DFT results

Formula, Symmetry, Functional, Cell volume per atom [Å³ per atom]
AlScN₂, "P-3m1, no. 164", PBEsol, 10